Calculated properties

According to PET-MAD-S 1.6 (machine-learned potential), Ga2AlAs3 (#115) ((110) biaxial strain, ε = +3%) has a strain energy of 12.98 meV/atom and a direction-averaged in-plane stress σ_ip (positive for tension) of 2.968 GPa. At the DFT-PBEsol level, Ti2Si3C5 (P3m1) (+1% uniaxial strain along [0001], other dimensions held) shows a strain energy of 1.280 meV/atom and a σ_uniaxial (tensile > 0) of 3.561 GPa. At the PET-MAD-S 1.6 (machine-learned potential) level, cubic K2SnCl6 (#225) ((001) biaxial strain, ε = +2.25%) shows a strain energy of 1.748 meV/atom and a direction-averaged in-plane stress σ_ip (positive for tension) of 0.436 GPa. According to PET-OMat-S (machine-learned potential), MgZn2O3 (#156) (+1.5% biaxial strain parallel to (0001), zero out-of-plane strain) has a strain energy of 4.908 meV/atom and a direction-averaged in-plane stress σ_ip (positive for tension) of 4.132 GPa. At the MACE-MPA-0 (machine-learned potential) level, KCu3MnS4 (P-43m) (+0.75% biaxial strain in the (001) plane) shows a strain energy of 0.293 meV/atom and a direction-averaged in-plane stress σ_ip (positive for tension) of 0.298 GPa. According to PET-OMAD-S (machine-learned potential), TiO2 (#227) (+2.25% biaxial strain parallel to (001), zero out-of-plane strain) has a strain energy of 14.06 meV/atom and a direction-averaged in-plane stress σ_ip (positive for tension) of 3.977 GPa. According to DFT-PBE, ZrO2 (#137) (shear strain of +2.25% between the [110] and [001] directions) has a strain energy of 0.252 meV/atom and a shear stress component of 0.312 GPa. According to PET-OMat-S+D3(BJ) (machine-learned potential), AlBNP (P-6m2) (-0.75% biaxial strain in the (0001) plane) has a strain energy of 3.118 meV/atom and a direction-averaged in-plane stress σ_ip (positive for tension) of -4.704 GPa. At the MACE-MPA-0+D3(BJ) (machine-learned potential) level, ordered Sc0.6In0.4N (#139) ((001) biaxial strain, ε = +2%) shows a strain energy of 10.73 meV/atom and a direction-averaged in-plane stress σ_ip (positive for tension) of 6.964 GPa. At the PET-OMat-S (machine-learned potential) level, ordered Sn0.75Ge0.25O2 (#12) (+3% biaxial strain parallel to (001), zero out-of-plane strain) shows a strain energy of 26.34 meV/atom and a direction-averaged in-plane stress σ_ip (positive for tension) of 11.04 GPa. According to EDIP (force field), 10H-SiC (#156) (-2.4% strain applied along the [0001] axis) has a strain energy of 7.670 meV/atom and a σ_uniaxial (tensile > 0) of -9.839 GPa. At the DFT-r2SCAN level, InSb (+1.2% strain applied along the [111] axis) shows a strain energy of 1.046 meV/atom and a σ_uniaxial (tensile > 0) of 0.813 GPa.